First-principles data

[r2SCAN+rVV10] (2×1)-reconstructed Si(100) carrying one H on every dimer atom, etch step H2O2(g) → H2O (near the surface, with no covalent bond to it) + O (on a further Si and a further Si), with the surface's Si-Si parted (the first reaction of H2O2 near the Si-Ge back bond of (*Ge)2(*SiH)SiH; Ge in place of two of the site's Si neighbours), surface area of 1.18 nm² per cell: difference in zero-point energy between the transition state and the adsorbed state (TS minus adsorbed) = -0.05 eV, zero-point contribution to the energy of the transition state above the separated reactants = -0.01 eV, ZPE correction to the adsorption energy before reaction = 0.04 eV, ZPVE correction to ΔE_rxn (product relative to separated reactants) = 0.03 eV
[r2SCAN+rVV10] geminal-silanol-terminated α-quartz SiO2(0001) (9.7 OH nm⁻²), etch step (*O)Si(OH)3 + H2O(g) → *OH + Si(OH)4(g) (H2O breaking the last Si-O back bond, with a neighbouring group of the surface as the proton's relay; once the site has reacted with 1 H2O), simulation cell of 1.44 nm²: zero-point energy term ΔZPE in the reaction barrier from the adsorbed state = -0.04 eV, zero-point energy difference, transition state minus isolated reactants = 0.07 eV, zero-point energy correction to the adsorption energy prior to reaction = 0.11 eV, ZPE correction to the reaction energy (separated reactants → separated products) = 0.01 eV
[r2SCAN+rVV10] hydrogen-passivated silicon (001) surface with 2×1 periodicity, reaction SiCl2(g) + H* → SiHCl2* (insertion in a surface bond) at a surface Ge atom next to Si, A = 2.36 nm² per surface cell: ZPE shift of the forward reaction barrier, from the adsorbed state = -0.02 eV, zero-point vibrational contribution to the energy of the activated complex, relative to the separated reactants = -0.01 eV, ZPE correction to the adsorption energy of the unreacted adsorbed state = 0.02 eV, ZPE(product) − ZPE(separated reactants) = 0.08 eV